| formula | symmetry | method | N(E) within ~0.2 eV of EF [states/eV per atom] |
|---|---|---|---|
| monoclinic NbWTe4 | No. 8 | rev-vdW-DF2 | 0.542 |